Nb₈W₂Mo(100) slab (space group No. 12), 11.5 Å thick film | MACE-MPA-0 (machine-learned potential) | surface energy 2.88 J/m²
Ca₃Pd₂Au₇(100) slab (space group No. 12), 13.5 Å thick film | MS0 (remark: doubtful: it includes the strain energy of another functional's geometry) | surface energy 1.03 J/m²